First-principles data

Within DFT-LDA, Mg4CsPAs2 (P4/mmm, no. 123) (at a pressure of 4.5 GPa) is found to have a mean atomic volume of 22.1 Å³ per atom.
NaICl (P1) was studied in HISS, where its mean atomic volume equals 33.3 Å³ per atom.
Within HISS+SOC, BaAgSi3 (I4mm) is found to have a mean atomic volume of 20.7 Å³ per atom.
Within HSE, MgCsRbBrCl3 (I4mm, no. 107) ((001) biaxial strain, ε = +3%) is found to have a mean atomic volume of 33.3 Å³ per atom.
intermetallic La3Ni2Au (P4/mmm, no. 123) was studied in HSE, where its mean atomic volume equals 23.7 Å³ per atom.
Within SOGGA, CuGe2As3 (Cm, no. 8) is found to have a mean atomic volume of 21.6 Å³ per atom.
the lithium lutetium bismuth telluride Li2LuBiTe4 (P2/m, no. 10) was studied in PET-MAD-S 1.6 (machine-learned potential), where its mean atomic volume equals 28.7 Å³ per atom.
Within GGA-PBEsol, the cadmium chloride CdCl3 (C2, no. 5) is found to have a mean atomic volume of 32.2 Å³ per atom.
SrBrI (C2/m, no. 12) was studied in rVV10, where its mean atomic volume equals 40.9 Å³ per atom.
Within GGA-PBEsol, CaNiZnAl2 (I4mm) is found to have a mean atomic volume of 17.6 Å³ per atom.
Within HSE, InCa2IO6 (R3, no. 146) is found to have a mean atomic volume of 15.5 Å³ per atom.
ordered PbSnSe0.5S0.5Te (P2/m, no. 10) was studied in optB88-vdW, where its mean atomic volume equals 30.6 Å³ per atom.